formula, functional, remark, theoretical Tauc band gap [eV], refractive index at 633 nm
amorphous Zr72La28 oxide, r2SCAN with HSE06's shift, a learned potential made the glass, 5.11, 2.142